Computed values

formula, case, functional, remark, mean polar displacement of Ca along a [Å], mean polar displacement of Ca along b [Å], mean polar displacement of Ca along c [Å], ionic polarization from formal charges [μC/cm²]
rocksalt CaO with 8 Ca replaced by Sr in a supercell of 16 formula units, "one special quasirandom structure, stress-free, space group P1, pseudo-cubic axes ordered a ≤ b ≤ c", LDA, not checked against measurements; includes local shifts around the defects, 0.001, 0.000, 0.000, 0.1
rock-salt CaO with 4 Be for Ca in 16 formula units, "one quasi-random cell, stress-free, space group P1, pseudocubic axes a ≤ b ≤ c", GGA-PBEsol, not checked against measurements; includes local shifts around the defects, 0.015, 0.057, 0.035, 15.3